Simulation summary

- reaction Ru(C2H5)Cp(CO)2* → Ru(C2H5)Cp(CO)* + CO* on Ru(0001) precovered with 3.1 C2H5 per nm², 1.59 nm² surface supercell: harmonic transition-state theory on rev-vdW-DF2 (remark: this method missed its lab check on clean surfaces' barriers; the barrier may be too high, as the path starts above the reactants' lowest state; may be too fast, as any rise to the separated fragments isn't counted) log10 of the forward rate constant in s⁻¹ (200 °C) 7.8, log10 of the forward rate constant in s⁻¹ (300 °C) 8.8, log10 of the forward rate constant in s⁻¹ (400 °C) 9.5, log10 of the reaction probability per collision from the gas (300 °C, if the layer doesn't block it) 0.0
- the reaction CHCC* → CHC* + C* on Mo(111): harmonic transition-state theory on optB88-vdW//rev-vdW-DF2 (remark: the same calculation in rev-vdW-DF2 missed its lab check on barriers) log10 of the forward rate constant in s⁻¹ (200 °C) 1.5, log10 of the forward rate constant in s⁻¹ (300 °C) 3.5, log10 of the forward rate constant in s⁻¹ (400 °C) 4.9, log10 of the backward rate constant in s⁻¹ (300 °C, per site at unit coverages) 2.1